{"formula": "orthorhombic CoCrSb", "sg": "Pnma", "xc": "DFT-r2SCAN", "remark": "doubtful", "volume [Å³ per atom]": 16.4}
{"formula": "WMn2B4", "sg": "Immm", "xc": "DFT-PBEsol", "volume [Å³ per atom]": 8.4}